First-principles data

Crystal; Symmetry; Case; Functional; Remark; Result
the gas-phase ion-pair formation e⁻ + Se(NHMe)(NEtMe) → Se(NHMe)⁻ + NEtMe⁺ (rearranged) + e⁻; -; -; r2SCAN-D4//ωB97X-D3(BJ); not checked against measurements; thermochemical threshold energy at 0 K 5.69 eV
CuAl2; I4/mcm, tetragonal; pair of substitutional manganese atoms on the Cu sublattice, θ-phase, 96 lattice sites per supercell, pair distance 4.84 Å on sites nominally 4.79 Å apart, sharing 1 host neighbour, AFM-coupled moments; PBEsol on rescaled r2SCAN geometries; "not checked against measurements; the functionals find different magnetic states"; binding energy (positive if they attract) -0.044 eV
solid Fe(1,1,1,5,5,5-hexafluoroacetylacetonate)2; -; molecular crystal, C2/c, Z = 4 (primitive cell), ordered model of the disordered structure; rev-vdW-DF2; -; "density 2.125 g/cm³; lattice constant along the unique axis 7.512 Å"
H2O* → OH* + H* on Mo(110) precovered with 3.6 PF3/nm²; -; 1.12 nm² surface supercell; rev-vdW-DF2; "this method missed its lab check on clean surfaces' barriers; any barrier to entering the layer is left out"; energy of the transition state relative to the gas-phase reactant -0.55 eV